First-principles data

a learned potential run on PdSrP in P63/mmc, No. 194, pair: P Pd finished: lowest two-atom swap energy from a machine-learned potential (MLIP-relaxed cells, no DFT relaxation) = 1.34 eV, ΔE of the lowest-energy other atomic arrangement vs. the reference crystal by machine-learning force field (minimal cells, or any cell if clearly more stable than the reference, MLFF-relaxed and not DFT-relaxed) = 2 meV atom⁻¹
a learned potential run on Nb3Zr2Se in P4/nmm, No. 129, pair: Nb Zr finished: lowest two-atom swap energy from a machine-learned potential (MLIP-relaxed cells, no DFT relaxation) = 0.15 eV, ΔE of the lowest-energy other atomic arrangement vs. the reference crystal by machine-learning force field (minimal cells, or any cell if clearly more stable than the reference, MLFF-relaxed and not DFT-relaxed) = 9 meV atom⁻¹